Simulation summary

With r2SCAN, we obtain for interstitial Fe diffusion in beta-gallium sesquioxide (C2/m) (path: the lowest for long-range travel along one line, charge +2) (remark: a rival form or path lies close; not checked against measurements) a migration volume (positive if pressure raises the barrier) of -3.7 Å³.